{"formula": "NbN/AlN/NbN stack in short circuit ((0001)-oriented wurtzite film, N-terminated (111) electrodes)", "case": "film: 8 cation layers, single domain, electrodes: cubic (B1) NbN strained to film, interfaces: abrupt", "xc": "PBEsol with a finer k-mesh on r2SCAN+rVV10 geometries", "remark": "the same calculation in r2SCAN+rVV10 missed its lab check; an electrode reconstructed; includes any change in the interface's bonding", "change in the electron barrier on polarization switching (pointing away from the electrode minus toward it) [eV]": 0.79}
{"formula": "short-circuited TiN(111)/Pca2_1-Hf₀.₅Zr₀.₅O₂(001)/TiN(111) heterostructure with each electrode terminated by its Ti plane", "case": "10 cation layers, ordered alloy, rock-salt TiN strained to match the film, abrupt interfaces, single domain, polarization referenced to cubic fluorite", "xc": "r2SCAN+rVV10", "remark": "this method missed its lab check; includes any change in the interface's bonding", "change in the electron barrier on polarization switching (pointing away from the electrode minus toward it) [eV]": 0.36, "change in the electron barrier on polarization switching (pointing away from the electrode minus toward it, scaled to a thick film) [eV]": 0.39, "effective screening length [Å]": 0.032}
{"formula": "wurtzite AlN(0001) thin-film capacitor with its top and bottom Pt(001) electrodes shorted together", "case": "film thickness 8 cation planes, face-centered cubic platinum strained in-plane to match the film, atomically sharp interfaces, single-domain state", "xc": "TASK on r2SCAN+rVV10 geometries", "remark": "the same calculation in r2SCAN+rVV10 missed its lab check; includes any change in the interface's bonding", "change in the electron barrier on polarization switching (pointing away from the electrode minus toward it) [eV]": -0.20}
{"formula": "short-circuited VN(111)/Pca2_1-ZrO₂(001)/VN(111) heterostructure with each electrode terminated by its N plane", "case": "8 cation layers, rock-salt VN strained to match the film, abrupt interfaces, single domain, polarization referenced to cubic fluorite", "xc": "RPBE on r2SCAN+rVV10 geometries", "remark": "the same calculation in r2SCAN+rVV10 missed its lab check; the electrode is strained by up to 5.0%; an electrode reconstructed; includes any change in the interface's bonding", "change in the electron barrier on polarization switching (pointing away from the electrode minus toward it) [eV]": -0.47}
{"formula": "a shorted capacitor of polar (Pca21) ZrO2 (001) between LaO-ended LaNiO3(001) electrodes", "case": "8 cation planes thick, cubic perovskite LaNiO3 strained to fit the film, abrupt single-domain model, polarization counted from cubic fluorite", "xc": "r2SCAN+rVV10", "remark": "this method missed its lab check; the electrode is strained by up to 5.7%; an electrode reconstructed; includes any change in the interface's bonding", "change in the electron barrier on polarization switching (pointing away from the electrode minus toward it) [eV]": 0.31, "change in the electron barrier on polarization switching (pointing away from the electrode minus toward it, scaled to a thick film) [eV]": 0.34, "effective screening length [Å]": 0.028}
{"formula": "a shorted capacitor of tetragonal (P4mm) BaTiO3 (001) between Pt(001) electrodes", "case": "17 cation planes thick, ending in BaO, at -1% biaxial strain, fcc Pt strained to fit the film, abrupt single-domain model", "xc": "PBEsol with a finer k-mesh on r2SCAN+rVV10 geometries", "remark": "the same calculation in r2SCAN+rVV10 missed its lab check; includes any change in the interface's bonding", "change in the electron barrier on polarization switching (pointing away from the electrode minus toward it) [eV]": -0.45}
{"formula": "short-circuited TiB₂(0001)/AlN(0001)/TiB₂(0001) capacitor with a wurtzite film and B-terminated electrodes", "case": "ferroelectric: 8 cation layers, single domain, electrodes: AlB₂-type TiB₂ strained to the ferroelectric, interfaces: abrupt", "xc": "LDA on r2SCAN+rVV10 geometries", "remark": "the same calculation in r2SCAN+rVV10 missed its lab check; includes any change in the interface's bonding", "change in the electron barrier on polarization switching (pointing away from the electrode minus toward it) [eV]": -1.16}
{"formula": "short-circuited CoSi₂/o-Hf₀.₅Zr₀.₅O₂/CoSi₂ heterostructure (polar Pca2_1 phase, Si-terminated electrodes, all layers (001)-oriented)", "case": "thickness 16 cation planes, ordered alloy, CoSi₂ (fluorite structure) strained to the film, abrupt single-domain model, P relative to cubic fluorite", "xc": "TASK on r2SCAN+rVV10 geometries", "remark": "the same calculation in r2SCAN+rVV10 missed its lab check; the electrode is strained by up to 5.1%; includes any change in the interface's bonding", "change in the electron barrier on polarization switching (pointing away from the electrode minus toward it) [eV]": -0.01}